Bi₂O₂Se in I4/mmm, neutral copper interstitial defect, 25-atom supercell; PBE; maximum host-atom displacement Δr_max 0.313 Å
cubic antiperovskite ClNa₃O, neutral oxygen self-interstitial, 40-atom supercell; r²SCAN; maximum host-atom displacement Δr_max 0.411 Å
MnRb₂Te₂ in C2/c, neutral hydrogen interstitial defect, 30-atom supercell; PBEsol; maximum host-atom displacement Δr_max 0.295 Å
Sr2PdO3 in Immm, neutral Pd interstitial, 30-atom cell; r²SCAN; maximum host-atom displacement Δr_max 0.559 Å
S₃SeW₂ in P3m1, neutral hydrogen interstitial defect, 24-atom supercell; PBE+D3(BJ); maximum host-atom displacement Δr_max 0.086 Å
Cu2ScGaO4 in P-3m1, neutral Ga interstitial, 32-atom cell; PBE; maximum host-atom displacement Δr_max 1.694 Å
Mo₂Ta₃W in Amm2, neutral antisite tungsten on the tantalum sublattice (next to 4 Mo, 6 Ta and 4 W), 24-atom supercell; r²SCAN; maximum host-atom displacement Δr_max 0.030 Å
In₂N₅Sc₃ in C2/m, neutral oxygen interstitial defect, 30-atom supercell; PBEsol; maximum host-atom displacement Δr_max 0.500 Å
rock-salt HfN in Fm-3m, neutral C interstitial, 32-atom cell; PBE; maximum host-atom displacement Δr_max 1.399 Å
Ge₂Sc₂Te₅ in P3̄m1, neutral germanium self-interstitial, 36-atom supercell; rev-vdW-DF2; maximum host-atom displacement Δr_max 0.239 Å
cubic diamond (C), neutral fluorine interstitial defect, 54-atom supercell; r²SCAN; maximum host-atom displacement Δr_max 0.503 Å
GeO₆Si₂ in C2, neutral silicon self-interstitial, 36-atom supercell; PBEsol; maximum host-atom displacement Δr_max 2.092 Å